First-principles data

compound	space group	case	theory	remark	result
MoW2Ni3P3	Amm2	-	DFT (PBEsol)	-	atomic volume 12 A^3/atom
hexagonal Na3P	#194	(10-10)-oriented surface, t_film = 8.5 Å	r2SCAN meta-GGA	-	average nearest-neighbor distance 2.694 angstrom; distance between the top and bottom atomic planes of the slab 7.321 angstrom; min. internuclear distance 2.616 angstrom
ZrV7C4S4	P-3m1	middle pair	r²SCAN+D3(BJ)-ATM	-	density of states N(E) averaged over approximately EF ± 0.4 eV 0.643 states/eV per atom; defect pairing energy (negative when pairing is favourable) 0.331 eV
wurtzite GaAs	#186	antimony atom occupying an arsenic lattice site (SbAs), 1 in every 24 substituted	DFT (PBEsol)	-	substitutional energy 0.6 eV
Cl6 K1 Mg1 Sb1	#149	(11-20)-oriented surface, t_film = 6.7 Å	r2SCAN meta-GGA	-	γ_surf 0.1 J m⁻²
Ge1 Mo1 Zr1	#62	(100)-oriented surface, t_film = 14.0 Å	HSE06 hybrid DFT	doubtful: it includes the strain energy of another functional's geometry	γ_surf 2.9 J m⁻²
Rh1 Ru1 Sn1 Y1	#216	(110)-oriented surface, t_film = 4.6 Å	r2SCAN meta-GGA	-	average nearest-neighbor distance 2.724 angstrom; distance between the top and bottom atomic planes of the slab 2.872 angstrom; min. internuclear distance 2.712 angstrom
Co1 Mn1 Ru1 Si1	#216	(110)-oriented surface, t_film = 8.1 Å	r2SCAN meta-GGA	-	density of states N(E) averaged over approximately EF ± 0.2 eV 0.652 states/eV per atom; spin polarisation near the Fermi level 39.44 %; largest atomic spin magnetic moment 3.722 μB
Mo3 Te8 Ti1	#25	neutral molybdenum vacancy (VMo) (site 2 of 3), 24-atom supercell	DFT-LDA	-	density of states N(E) averaged over approximately EF ± 0.4 eV 0.749 states/eV per atom
ordered AlAs0.4Sb0.6	#8	(010)-oriented surface, t_film = 6.3 Å	rev-vdW-DF2	-	E_vac − E_CBM 5.1 eV
C1 O8 Rb3 V1	#8	-	HSE06 hybrid DFT	-	lattice constant a 9.345 angstrom; b lattice parameter 9.682 angstrom; unit-cell edge length c 5.903 angstrom
C4 Hf4 Zr1	#87	phosphorus atom occupying a carbon lattice site (PC), 1 in every 16 substituted	MS-PBEl	doubtful: it includes the strain energy of another functional's geometry	substitutional energy 0.5 eV
As2 Rh1 Zr6	#157	neutral zirconium vacancy (VZr) (14-fold site), supercell size: 27 atoms, reference: pure elements	r2SCAN meta-GGA	-	energy of formation 2.4 eV
ordered Mg0.8Zn0.2Rh	#123	(110)-oriented surface, t_film = 8.7 Å	DFT (PBEsol)	-	calculated VBM–CBM gap 0.0 eV
Bi2 Mg2 Na1 Rb1	#99	neutral sodium vacancy (VNa), supercell size: 24 atoms, reference: pure elements	mBEEF	doubtful: it includes the strain energy of another functional's geometry	energy of formation 1.2 eV
BaMnIn3	Pm-3m	-	PET-OMat-S (machine-learned potential)	-	bulk modulus K 46 GPa